First-principles data

GGA-PBEsol gives ordered Mg0.2Zn0.8 (I4/m) (on the lattice of MgAl4) a resistivity times mean free path, ρλ (along c) of 7.364 10⁻¹⁶ Ω m².

GGA-PBEsol gives YScAs (P4/nmm) (remark: doubtful: two programs disagree under PBEsol) a resistivity times mean free path, ρλ (along c) of 89.30 10⁻¹⁶ Ω m².

r²SCAN gives Ta2Ti2GeSi (P4mm) (on the lattice of Ta2V2GeSi) a resistivity times mean free path, ρλ (along c) of 27.04 10⁻¹⁶ Ω m².

r²SCAN predicts that rock-salt TiC (Fm-3m) (+0.75% uniaxial strain along [001]) has a resistivity times mean free path, ρλ (along c) of 23.27 10⁻¹⁶ Ω m², an energy relative to the unstrained cell of 0.780 meV/atom and a uniaxial stress, positive in tension of 3.329 GPa.

r²SCAN predicts that Mg5Ga (R32) has a resistivity times mean free path, ρλ (along c) of 10.86 10⁻¹⁶ Ω m².

r²SCAN predicts that BaMoRuAs2 (I-4m2) has a resistivity times mean free path, ρλ (along c) of 104.0 10⁻¹⁶ Ω m².

r²SCAN gives BaCaAuGa (R3m) a resistivity times mean free path, ρλ (along c) of 34.35 10⁻¹⁶ Ω m².

r²SCAN gives La2PtAl3 (R-3m) a resistivity times mean free path, ρλ (along c) of 14.33 10⁻¹⁶ Ω m².

r²SCAN predicts that SrHfP2 (R-3m) has a resistivity times mean free path, ρλ (along c) of 108.3 10⁻¹⁶ Ω m².

r²SCAN predicts that Ba5Mg (P-62m) has a resistivity times mean free path, ρλ (along c) of 46.93 10⁻¹⁶ Ω m².

r²SCAN gives LaRuGe (P4/nmm) a resistivity times mean free path, ρλ (along c) of 13.34 10⁻¹⁶ Ω m².

GGA-PBEsol predicts that Sn2Te (P63/mmc) (on the lattice of Pt2Te) has a resistivity times mean free path, ρλ (along c) of 5.919 10⁻¹⁶ Ω m².

GGA-PBEsol gives Ag2CuAl3 (P-3m1) (on the lattice of Pd2CuAl3) a resistivity times mean free path, ρλ (along c) of 10.87 10⁻¹⁶ Ω m².

r²SCAN gives Y2Ga2Se (R-3m) a resistivity times mean free path, ρλ (along c) of 28.71 10⁻¹⁶ Ω m².

GGA-PBEsol gives CaZnSi (P63/mmc) a resistivity times mean free path, ρλ (along c) of 61.62 10⁻¹⁶ Ω m².

GGA-PBEsol gives Ti4RhCu (P4/mmm) a resistivity times mean free path, ρλ (along c) of 32.52 10⁻¹⁶ Ω m², a Poisson's ratio (Hill average) of 0.301, a longitudinal speed of sound in a polycrystal of 6.104 km/s, a transverse speed of sound in a polycrystal of 3.259 km/s and an elastic Debye temperature of 440.1 K.

GGA-PBEsol gives In3NAs2 (P3m1) (+3% uniaxial strain along [0001]) a resistivity times mean free path, ρλ (along c) of 155.1 10⁻¹⁶ Ω m², an energy relative to the unstrained cell of 6.922 meV/atom and a uniaxial stress, positive in tension of 3.170 GPa.

r²SCAN gives TaGa2 (P4/mmm) a resistivity times mean free path, ρλ (along c) of 8.471 10⁻¹⁶ Ω m².

GGA-PBEsol gives ordered Ba0.75Sr0.25 (P4/mmm) a resistivity times mean free path, ρλ (along c) of 31.73 10⁻¹⁶ Ω m².

r²SCAN predicts that LaCu2B2C (I4/mmm) (on the lattice of LaIr2B2C) has a resistivity times mean free path, ρλ (along c) of 11.07 10⁻¹⁶ Ω m².

GGA-PBEsol predicts that MgAg2Zn (P4/mmm) has a resistivity times mean free path, ρλ (along c) of 8.466 10⁻¹⁶ Ω m².

GGA-PBEsol gives HfTaGa (P4/nmm) a resistivity times mean free path, ρλ (along c) of 18.92 10⁻¹⁶ Ω m².

GGA-PBEsol predicts that Ta4NiAl (I422) (on the lattice of Zr4NiAl) has a resistivity times mean free path, ρλ (along c) of 12.54 10⁻¹⁶ Ω m².

r²SCAN gives HfTiN (P4/nmm) a resistivity times mean free path, ρλ (along c) of 54.01 10⁻¹⁶ Ω m².